Simulation summary

- the aqueous reaction HF + SnH3(GeH3) → GeH3F + SnH4, undissociated molecules at 1 mol/L in pure water, no explicit solvent: PBE0-D3(BJ)/SMD//B3LYP-D4 (remark: checked against only a few measurements; the continuum hydrates HF too weakly) change in Gibbs energy on reaction at 25 °C -0.6 kJ/mol
- transformation of Si(OH)2(OSiH3)(CH2NH2) plus H2O into Si(OH)3(CH2NH2) plus SiH3(OH) under aqueous conditions, purely implicit solvation in pure water, undissociated molecules at 1 M: LC-ωPBE-D3(BJ)/SMD//B3LYP-D4 (remark: checked against only a few measurements) change in Gibbs energy on reaction at 25 °C -9.0 kJ/mol
- the aqueous reaction HOOCCOOH + Zn(OH)(OGa(OH)2(H2O))(H2O)2 → Ga(OH)2(OC(O)(C(O)(OH)))(H2O) + Zn(OH)2(H2O)2, undissociated molecules at 1 mol/L in pure water, no explicit solvent: ωB97M-V/SMD//B3LYP-D4 (remark: checked against only a few measurements) change in Gibbs energy on reaction at 25 °C 40.4 kJ/mol, Eel(products) − Eel(reactants) 58.7 kJ/mol
- the aqueous reaction H3PO4 + Si(OH)4 → H2O + Si(OH)3(OP(O)(OH)2), undissociated molecules at 1 mol/L in pure water, no explicit solvent: ωB97M-V/C-PCM//B3LYP-D4 (remark: checked against only a few measurements) change in Gibbs energy on reaction at 25 °C 5.6 kJ/mol